{"compound": "polar o-phase (Pca21) ZrO2 (100) film with 6 layers of metal ions and vacuum on both sides", "system": "polar axis c, 1 by 2 supercell, bare, Sn_Zr doping at 1 per 51 Å² cell, dopants in the subsurface cation layer", "method": "PBEsol on r2SCAN+rVV10 geometries", "remark": "the same calculation in r2SCAN+rVV10 missed its lab check; the doped film is only metastable with the dopants in the middle", "segregation energy from the film's middle (negative if favorable) [eV per Sn]": -0.070}